r2SCAN run on ordered Zr₁.₅Ti₁.₅Au in No. 25 finished: a-axis lattice constant = 5.306 Å, lattice constant b = 5.338 Å, c lattice constant = 5.292 Å